{"formula": "CsCuF4", "sg": "P4/mbm", "case": "no spin", "xc": "r²SCAN+rVV10", "formation energy per atom [eV atom⁻¹]": -2.23}
{"formula": "tetragonal ThPt₂Si₂", "sg": "P4/nmm, #129", "xc": "r²SCAN, from the Fermi surface", "average plasma frequency [eV]": 4.06}
{"formula": "A15 Nb₃Ga", "xc": "r2SCAN", "formation energy per atom [eV atom⁻¹]": -0.23}
{"formula": "rhombohedral AgSn₄As₄P", "sg": "R-3m, #166", "xc": "r2SCAN", "solar absorptance of a flat surface [%]": 32, "LSPR quality factor −ε′/ε″ (λ = 633 nm)": 0.15, "R at 633 nm [%]": 66, "T_vis (daylight, 10 nm thick film) [%]": 10, "polarization contrast in reflectance at 633 nm [points]": 6, "average interband ε2 from 800 to 2500 nm": 29.1}
{"formula": "trigonal Ga₃HfN₄", "sg": "P3m1, #156", "xc": "r2SCAN", "formation energy per atom [eV atom⁻¹]": -0.74}
{"formula": "TlAuCl4", "sg": "C2/c", "xc": "an optimally tuned hybrid with spin-orbit coupling", "calculated bandgap energy [eV]": 2.95}
{"formula": "rhombohedral Sr₂CuSbI₂", "sg": "R3m, #160", "xc": "HSE06", "calculated direct gap Eg^dir [eV]": 1.95}
{"formula": "tetragonal LuBiTe", "sg": "P4/nmm, #129", "xc": "r2SCAN", "solar absorptance of a flat surface [%]": 48, "LSPR quality factor −ε′/ε″ (λ = 633 nm)": 0.00, "R at 633 nm [%]": 40, "T_vis (daylight, 10 nm thick film) [%]": 53}
{"formula": "hexagonal Y₂CI", "sg": "P6₃/mmc, #194", "xc": "r2SCAN", "ρ [g/cc]": 5.79, "crystal binding energy relative to isolated atoms [eV atom⁻¹]": 5.21, "density of states at the Fermi level [per eV per atom]": 0.574}
{"formula": "triclinic Zr₃Po₃Cl₁₄", "sg": "P1, #1", "xc": "HSE06 with spin-orbit coupling", "αR (CBM, HSE06) [eV Å]": 1.69, "fraction of the CBM spin texture along a single axis (HSE06) [%]": 100, "HSE06 overall share of conduction-band-edge spins along a single axis [%]": 99, "valley splitting energy at the top of the valence band with the HSE06 hybrid functional [meV]": 0.000, "difference between the minimum direct gap and the fundamental gap (HSE06+SOC) [eV]": 0.00}
{"formula": "NaBi2InO6", "sg": "R3", "case": "temperature: 300", "xc": "Boltzmann equation in PET-MAD, on a structure that the potential relaxed and DFT didn't", "κC/(κP + κC) at 300 K (phonon BTE, ML potential) [%]": 18, "four-phonon scattering fraction for heat-carrying phonons at 300 K (BTE, MLIP) [%]": 6, "cutoff MFP giving half of the total lattice thermal conductivity at 300 K by the BTE with a machine-learned force field [nm]": 44.1}
{"formula": "cubic Ba₂TiMoO₆", "sg": "Fm-3m, #225", "xc": "r2SCAN", "magnetic moment [μB per atom]": 0.00}
{"formula": "RbNbWO6", "sg": "P41", "case": "pair: Nb W", "xc": "PET-MAD, in a cluster expansion on structures that the potential relaxed and DFT didn't", "remark": "not scaled to DFT", "antisite defect fraction xAS(1000 K) from a DFT-scaled MLFF cluster expansion [%]": 49.9, "E_ord (MLIP-CE, scaled to DFT) [meV atom⁻¹]": 0.0}
{"formula": "hexagonal lithium persulfide", "sg": "P6₃/mmc, #194", "xc": "r²SCAN+rVV10", "volume [Å³ per atom]": 16.1}
{"formula": "orthorhombic NaIr₂B₂", "sg": "Fddd, #70", "xc": "r²SCAN, for the best-conducting or the mean polarisation", "energy of the first plasmon for the polarisation of highest conductivity or averaged over polarisations [eV]": 13.12}
{"formula": "TmOBr", "sg": "P4/nmm", "case": "temperature: 300", "xc": "Boltzmann equation in r²SCAN+rVV10", "mean κ_lat at T = 300 K obtained by solving the phonon Boltzmann equation with r2SCAN force constants [W/mK]": 6.61, "minimum principal component of κph(300 K) from the BTE at the r²SCAN level [W/mK]": 0.86, "κL,max/κL,min (r2SCAN+vdW, 300 K)": 11.1, "mean phonon Γ/ω (r2SCAN+vdW, 300 K) [%]": 1.5, "coherence fraction κC/(κP + κC) at 300 K from r2SCAN BTE calculations [%]": 2}
{"formula": "tetragonal CsNaO", "sg": "P4/nmm, #129", "xc": "r²SCAN+rVV10", "formation energy per atom [eV atom⁻¹]": -1.29}
{"formula": "trigonal NiCu₅Al₆", "sg": "P-3m1, #164", "case": "compare: mixture", "xc": "PBEsol against the same mixture", "PBEsol decomposition energy ΔE_decomp (compound minus competing-phase mixture) [meV atom⁻¹]": 51}
{"formula": "monoclinic ZrSn₂S₆", "sg": "C2/m, #12", "xc": "r2SCAN", "formation energy per atom [eV atom⁻¹]": -0.88}
{"formula": "monoclinic TaO₂(ClO₂)", "sg": "P2₁, #4", "xc": "PBE", "remark": "without LO-TO splitting", "ω_max(Γ) [cm-1]": 908}
{"formula": "tetragonal Li₂AgSn₂", "sg": "I4₁/amd, #141", "xc": "r2SCAN", "calculated bandgap energy [eV]": 0.00}
{"formula": "orthorhombic ScCrC₂", "sg": "Pmmn, #59", "xc": "PBEsol", "remark": "the magnetic order is undecided", "maximum atomic magnetic moment μ_max [Bohr magnetons]": 0.53, "μ0M [T]": 0.15, "abs((N_↑ − N_↓)/(N_↑ + N_↓)) at EF [%]": 5, "ferromagnetic stabilization energy relative to the lowest competing magnetic order [meV per magnetic atom]": 3}
{"formula": "LiTcO4", "sg": "Fd-3m", "xc": "r2SCAN", "magnetic moment [μB per atom]": 0.00}
{"formula": "triclinic Y₃CuO₆", "sg": "P-1, #2", "xc": "r²SCAN+rVV10", "ρ [g/cc]": 5.56, "energy above the lowest-energy combination of other phases [meV atom⁻¹]": 18, "crystal binding energy relative to isolated atoms [eV atom⁻¹]": 6.55}
{"formula": "KBC4N4", "sg": "I41/a", "xc": "r2SCAN", "magnetic moment [μB per atom]": 0.00}
{"formula": "BiSbO3", "sg": "P21/c", "xc": "r²SCAN+rVV10", "calculated bandgap energy [eV]": 2.48}
{"formula": "monoclinic CuC₄N₃", "sg": "Cc, #9", "xc": "r2SCAN", "static relative permittivity": 3.1}
{"formula": "RbSc(SO4)2", "sg": "C2/m", "xc": "HSE06, on the structure from r²SCAN+rVV10", "HSE06 electronic dielectric constant": 2.42}
{"formula": "Li4ZnP2", "sg": "R-3m", "xc": "a learned potential, Reuss's bound at 300 K, on a structure that the potential relaxed and DFT didn't", "MLIP-predicted bulk modulus (Reuss average) at 300 K [GPa]": 49.2}
{"formula": "HfSiS", "sg": "P4/nmm", "xc": "PBEsol", "magnetic moment [μB per atom]": 0.00}
{"formula": "trigonal CsSrBiCl₆", "sg": "P312, #149", "xc": "r²SCAN+rVV10", "ρ [g/cc]": 3.16, "energy above the lowest-energy combination of other phases [meV atom⁻¹]": 66, "crystal binding energy relative to isolated atoms [eV atom⁻¹]": 3.49}
{"formula": "tetragonal RbRu₂P₂", "sg": "I4/mmm, #139", "xc": "r²SCAN+rVV10", "ρ [g/cc]": 5.54, "energy above the lowest-energy combination of other phases [meV atom⁻¹]": -76, "crystal binding energy relative to isolated atoms [eV atom⁻¹]": 4.97, "density of states at the Fermi level [per eV per atom]": 0.45}